Computed values

- PdCrF6 [I4/m]: r2SCAN+U magnetic moment 0.50 μB/atom